First-principles data

r²SCAN run on Zr3Pd3Bi4 [No. 220] finished: n-type DOS effective mass = 0.89 m0, effective conduction band density of states (300 K) = 2.1e+19 per cm³, energy of the next conduction band above the lowest one = 0.00 eV, hole effective mass mh* = 1.2 m0, hole density-of-states effective mass = 6.7 m0, effective density of states in the valence band at 300 K = 4.4e+20 per cm³
r²SCAN run on weberite-type La3TaO7 [Cmcm] finished: elastic constant C11 = 260 GPa, elastic constant C12 = 94.4 GPa, elastic constant C13 = 116 GPa, elastic constant C22 = 176 GPa, elastic constant C23 = 51.0 GPa, elastic constant C33 = 262 GPa
r²SCAN run on Y5ZnS4 [I4/m] finished: ε2^inter(0.5 eV) = 31, ε2^inter(0.75 eV) = 31, ε2^inter(1 eV) = 27, ε2^inter(1.25 eV) = 23, ε2^inter(1.5 eV) = 20, ε2^inter(2 eV) = 9.8
r²SCAN run on YPuO4 [No. 123] finished: net magnetic moment μ = 0.50 μB per atom
r²SCAN run on Ca2ScInO5 [Cmc21] finished: n-type DOS effective mass = 0.42 m0, effective conduction band density of states (300 K) = 6.7e+18 per cm³, energy of the next conduction band above the lowest one = 0.90 eV, hole effective mass mh* = 2.5 m0, hole density-of-states effective mass = 7.3 m0, effective density of states in the valence band at 300 K = 4.9e+20 per cm³
r²SCAN run on Ba2AmSbO6 [No. 148] finished: nearest-neighbour Sb–O distance = 2.00 Å, nearest-neighbour Am–O distance = 2.31 Å, nearest-neighbour Ba–O distance = 2.79 Å
r²SCAN+rVV10 run on Sr3Al2Bi4 [No. 15] finished: mean Bader basin volume V_Bader of Sr = 22.1 Å3, mean Bader basin volume V_Bader of Al = 13.3 Å3, mean Bader basin volume V_Bader of Bi = 53.8 Å3
r²SCAN run on Cs2RbRuF6 [No. 225] finished: F 2p PDOS per atom integrated over occupied states = 5.7, centroid of the occupied F 2p PDOS (E_VBM = 0) = -5.16 eV